Task: estimate the RPA@r2SCAN result for In<sub>2</sub>BrCl (space group Pm, No. 6) (remark: doubtful: it includes the strain energy of another functional's geometry).
Answer: alloy formation enthalpy from the Cmcm parent compounds InCl and InBr 6.422 meV/atom